When CsNaHgBi in R3m is calculated with r²SCAN, the enthalpy of formation is -0.33 eV/atom. When W2ReS3Se3 in Cm is calculated with r2SCAN+D3(BJ)+SOC (remark: doubtful: it includes the strain energy of another functional's geometry), the enthalpy of formation is -0.60 eV/atom. When CrCo3S4 in P-43m is calculated with BLYP (remark: doubtful: it includes the strain energy of another functional's geometry), the enthalpy of formation is -0.43 eV/atom. When Ga6P4SbAs in C222 is calculated with rSCAN (remark: doubtful: it includes the strain energy of another functional's geometry), the enthalpy of formation is -0.43 eV/atom. When Pt2Ni3CuAl6 in Amm2 is calculated with r²SCAN, the enthalpy of formation is -0.72 eV/atom. We ran MACE-MPA-0 (machine-learned potential) on Mg₅SSe₄ in Immm and found that its enthalpy of formation is -1.27 eV/atom. When intermetallic Ti₂CrAg in P4/mmm is calculated with r²SCAN, the enthalpy of formation is 0.05 eV/atom. We ran MACE-MPA-0 (machine-learned potential) on BiZnPTe in R3̄m (remark: doubtful: it includes the strain energy of another functional's geometry) and found that its enthalpy of formation is -0.14 eV/atom.